r2SCAN meta-GGA gives LaYCu4O8 (I-4) an average volume per atom of 11.4 Å³/atom.

HSE06 hybrid DFT gives Cu2Sn2As3Sb (C2) a theoretical bandgap energy of 0.00 eV.

DFT (PBEsol) predicts that AuCu3-type Pu3Ga (111) (d_slab = 7.7 Å) (remark: not the ground state) has a surface formation energy of 1.29 J/m^2.

r2SCAN meta-GGA gives NbTi5C6 (C2/m) a formation energy from the elements of -1.01 eV atom⁻¹.

HSE06+D3(BJ) predicts that a neutral S vacancy defect (v_S) (site 4 of 4) in TaMoS4 (R3m) (24-atom simulation cell) has an average DOS within approximately ±0.4 eV of the Fermi level of 0.313 states/eV per atom.

HSE06 hybrid DFT predicts that In2Al (010) (Fddd) (d_slab = 9.7 Å) has a theoretical bandgap energy of 0.00 eV.

DFT (PBEsol) predicts that a Zr atom occupying a Nb lattice site (Zr_Nb) in Ta5Nb2MoC8 (C2/m) (1-in-4 replacement) has a substitutional energy of -0.75 eV.

rMS-RPBEl gives a neutral In-on-Au antisite in Ni2AuIn (P4/mmm) (32-atom cell, from the pure elements) (remark: doubtful: it includes the strain energy of another functional's geometry) an E_f of 0.25 eV.

r2SCAN meta-GGA predicts that Sn substituting for Al in InAlO3 (R3c) (1 in 8) has a theoretical widest DOS gap near the Fermi level EF of 2.737 eV and a theoretical energy gap between occupied and unoccupied states of 0.000 eV.

r²SCAN+D3(BJ) predicts that Ge2PtS2Te2 (C2/m) (remark: doubtful: the gap is so narrow that the bands may be inverted) has an electron band mass of 0.15 mₑ.

HSE06 hybrid DFT predicts that Cs2HgF4 (I4/mmm) has a theoretical bandgap energy of 3.80 eV.

DFT (PBEsol) predicts that AgSnGe2Te4 (P2/m) has an average volume per atom of 26.2 Å³/atom.

r2SCAN meta-GGA predicts that a neutral O vacancy (3-fold site) in BaTi2Nb2O6 (P4/mmm) (33-atom cell) has an average outward displacement of the defect's nearest neighbors of 0.148 angstrom and a maximum atomic displacement in the host lattice of 0.176 angstrom.

PET-MAD-S 1.6 (machine-learned potential) gives a neutral Nb vacancy defect (v_Nb) in TaNb2W5 (I4/mmm) (supercell size: 32 atoms, reference: pure elements) an E_f of 4.59 eV.

HSE06 hybrid DFT gives PbGe2Si5 (Fmm2) a median of the optical transition energies of 4.111 eV.

PET-OMat-S (machine-learned potential) gives Zr3Fe2Ir (P4/mmm) a G_VRH of 52.28 GPa, a modulus of elasticity (Hill average) of 141.0 GPa, a C11 of 223.3 GPa, a C12 of 119.5 GPa, a C13 of 116.6 GPa and a C33 of 241.4 GPa.

DFT-LDA predicts that an Ir atom occupying a Hf lattice site (Ir_Hf) in B1 hafnium monocarbide (1-in-16 replacement) has an average DOS within approximately ±0.4 eV of the Fermi level of 0.257 states/eV per atom.

HSE06 hybrid DFT gives the (11-20) surface of Sc2BiS (R-3m) (5.7 Å film) (remark: doubtful: it includes the strain energy of another functional's geometry) a surface formation energy of 0.86 J/m^2.

EAM (force field) gives the (110) surface of Ta3W5 (P4/mmm) (11.3 Å film) a surface formation energy of 2.28 J/m^2.

HSE06 hybrid DFT gives NaLiMgCoF6 (R3) a G_VRH of 36.98 GPa, a modulus of elasticity (Hill average) of 95.36 GPa, a C11 of 124.5 GPa, a C12 of 51.19 GPa, a C13 of 51.68 GPa and a C33 of 121.2 GPa.

OFR2 predicts that a neutral Pd-on-Rh antisite defect (Pd_Rh) in ZrRhPdAl (I-4m2) (32-atom simulation cell) (remark: doubtful: the average over energy may be far from the value at the Fermi level itself, and can even change the other way) has an average DOS within approximately ±0.4 eV of the Fermi level of 0.633 states/eV per atom.

HSE06 hybrid DFT predicts that Li substituting for Cu in delafossite YCuO2 (R-3m) (1 in 13) has a theoretical widest DOS gap near the Fermi level EF of 4.188 eV and a theoretical energy gap between occupied and unoccupied states of 4.188 eV. As measured, undoped YCuO2 (phase not stated) has an optical gap of 3.5 eV.

TM gives a W atom occupying a Hf lattice site (W_Hf) in HfMoN2 (P-6m2) (25% W doping) an average DOS within approximately ±0.4 eV of the Fermi level of 0.444 states/eV per atom.

DFT (PBEsol) gives a F atom occupying an O lattice site (F_O) (next to 1 V) in ferric vanadate (Imma) (1-in-16 replacement) (remark: doubtful) a M_tot per cell of 0.417 Bohr magnetons and a maximum atom-resolved spin moment of 3.518 Bohr magnetons.

BEEF-vdW predicts that a C atom occupying a N lattice site (C_N) in Ti3Ga2N (P4132) (1-in-4 replacement) has a substitutional energy of 1.85 eV.

mBEEF gives Rh substituting for Si in hexagonal WSi2 (P6222) (1 in 18) (remark: doubtful: it includes the strain energy of another functional's geometry) a substitutional energy of 0.01 eV.

DFT (PBEsol) gives an Ag atom occupying a Cd lattice site (Ag_Cd) in CdHg3STe3 (Amm2) (1-in-4 replacement) a substitutional energy of 0.98 eV.

DFT-LDA predicts that U2Fe2Sn (100) (P4/mbm) (d_slab = 7.2 Å) has a magnetic moment of 0.23 μB/atom.

HISS predicts that Fe2PtPd (110) (P4/mmm) (d_slab = 3.8 Å) (remark: doubtful: it includes the strain energy of another functional's geometry) has a surface formation energy of 1.68 J/m^2.

HSEsol predicts that a neutral O interstitial in Sc2Ir2O7 (Fd-3m) (44-atom cell) has an average DOS within approximately ±0.4 eV of the Fermi level of 0.211 states/eV per atom.

SOGGA predicts that a neutral Au vacancy defect (v_Au) (next to 6 Ag and 6 Au) in Au5Ag6Ga (C2/m) (36-atom simulation cell) has an average DOS within approximately ±0.4 eV of the Fermi level of 0.302 states/eV per atom.

DFT (PBEsol) predicts that MnAg4Pt4 (Cm) has a magnetic moment of 0.49 μB/atom.